Within DFT (PBEsol), the (001) facet of titanium nitride Ti2N [No. 63] is found to have a surface energy γ of 2.1 J/m2.